Task: estimate the DFT (r2SCAN) result for GdCuS$_2$ (P2$_1$/c, #14).
Answer: net spin moment 0.0 μ_B/atom

Task: estimate the DFT (r2SCAN) result for Zr18Co5Sn4 (Pm).
Answer: net spin moment 0.1 μ_B/atom

Task: estimate the r²SCAN+rVV10 result for VS$_2$Br$_2$ (P$\bar{1}$, #2).
Answer: net spin moment 0.0 μ_B/atom

Task: estimate the r²SCAN+U result for LiGd$_2$MoO$_6$ (C2/m, #12).
Answer: net spin moment 0.0 μ_B/atom